Formula & Space group & System & Method & Remark & Result \\
\hline
TiPS$_{3}$ & - & ultrathin sheet & DFT (r2SCAN) & doubtful & total density of states (TDOS) at E$_{F}$ 0.231 states/eV per atom; spin polarisation of the electronic states near the Fermi level -96.43 %; maximum atom-resolved spin moment 0.750 μB \\
orthorhombic TiGe$_{2}$ & #71 & - & DFT (r2SCAN) & - & total density of states (TDOS) at E$_{F}$ 0.533 states/eV per atom; mean Fermi speed 6.312 10⁵ m/s \\
trigonal Bi$_{2}$SbS$_{3}$ & #164 & P = 0.5 GPa & LAK & doubtful & total density of states (TDOS) at E$_{F}$ 0.487 states/eV per atom \\
tetragonal SnBaO$_{2}$Te & #123 & - & PBE+D3(BJ) & - & total density of states (TDOS) at E$_{F}$ 0.335 states/eV per atom \\
rutile TaO$_{2}$ & #136 & - & DFT (PBE) & - & total density of states (TDOS) at E$_{F}$ 0.414 states/eV per atom; total energy with respect to the I41/a structure 26.19 meV per atom \\
CoNiGeSi & P21 & -1.5% biaxial strain in the (100) plane, other dimensions held & DFT (PBE) & - & total density of states (TDOS) at E$_{F}$ 0.468 states/eV per atom; elastic strain energy 6.828 meV per atom; half-trace of the in-plane stress tensor (compression negative) -6.133 GPa \\
cubic PbGe & #216 & P = 4.5 GPa & DFT (r2SCAN) & - & total density of states (TDOS) at E$_{F}$ 0.111 states/eV per atom \\
Mn3InN & Pm-3m & - & DFT (PBE) & doubtful & total density of states (TDOS) at E$_{F}$ 0.994 states/eV per atom \\